Simulation summary

Within optB88-vdW, Ti2HfC2 in R-3m, no. 166 is found to have a density of electronic states g(E) within roughly 0.2 eV on either side of the Fermi level of 0.593 states/eV per atom.

Within HSE06, Ta4Ru3Al in P4/mmm is found to have a density of electronic states g(E) within roughly 0.2 eV on either side of the Fermi level of 0.460 states/eV per atom.

A15 PtCr3 in Pm-3n, no. 223 was studied in r²SCAN-L, where its density of electronic states g(E) within roughly 0.2 eV on either side of the Fermi level equals 1.554 states/eV per atom.

LaLi2S3 in P-3m1, no. 164 was studied in LDA, where its density of electronic states g(E) within roughly 0.2 eV on either side of the Fermi level equals 0.729 states/eV per atom.

Within HISS, CuSrGe in P-6m2, no. 187 is found to have a density of electronic states g(E) within roughly 0.2 eV on either side of the Fermi level of 0.481 states/eV per atom and an average band velocity magnitude at EF of 6.008 10⁵ m/s.

MnRuCoAl in F-43m was studied in PBEsol, where its density of electronic states g(E) within roughly 0.2 eV on either side of the Fermi level equals 0.916 states/eV per atom, its average band velocity magnitude at EF equals 1.250 10⁵ m/s, its spin polarization around the Fermi energy equals 94.95 %, its Voigt–Reuss–Hill shear modulus equals 90.02 GPa, its E_Hill equals 238.3 GPa and its elastic constant C11 equals 277.1 GPa.

Within r2SCAN, Zn4HfCd in P6/mmm, no. 191 is found to have a density of electronic states g(E) within roughly 0.2 eV on either side of the Fermi level of 0.275 states/eV per atom, a direction-averaged Drude plasma frequency of 5.749 eV, an ab-plane unscreened plasma frequency of 5.426 eV, a Drude plasma energy ħω_p along the c axis of 6.346 eV, a product of resistivity and electron mean free path, averaged over directions of 13.35 10⁻¹⁶ Ω m² and a resistivity–mean free path product in the basal plane of 14.43 10⁻¹⁶ Ω m².

Within v2-sregTM, Al3Pt5 in Cmmm, no. 65 is found to have a density of electronic states g(E) within roughly 0.2 eV on either side of the Fermi level of 0.306 states/eV per atom.

Sn2Pd2Ba in C2/m, no. 12 (+2.4% strain along the [100] axis, no transverse cell relaxation) was studied in r²SCAN+SOC, where its density of electronic states g(E) within roughly 0.2 eV on either side of the Fermi level equals 0.517 states/eV per atom.

Within r2SCAN, NiRu2 in P-3m1, no. 164 ((0001) biaxial strain, ε = +1.6%) is found to have a density of electronic states g(E) within roughly 0.2 eV on either side of the Fermi level of 1.383 states/eV per atom, an average band velocity magnitude at EF of 3.673 10⁵ m/s, a direction-averaged Drude plasma frequency of 7.336 eV, an ab-plane unscreened plasma frequency of 7.916 eV, a Drude plasma energy ħω_p along the c axis of 6.009 eV and a product of resistivity and electron mean free path, averaged over directions of 4.477 10⁻¹⁶ Ω m².

InAg5Ca in I-4m2, no. 119 was studied in BEEF-vdW, where its density of electronic states g(E) within roughly 0.2 eV on either side of the Fermi level equals 0.378 states/eV per atom.

Within rev-vdW-DF2, Al2Pt2LaIn in P-3m1, no. 164 is found to have a density of electronic states g(E) within roughly 0.2 eV on either side of the Fermi level of 0.517 states/eV per atom, a Voigt–Reuss–Hill shear modulus of 39.47 GPa, an E_Hill of 105.3 GPa, an elastic constant C11 of 188.5 GPa, an elastic constant C12 of 99.31 GPa and an elastic constant C13 of 74.54 GPa.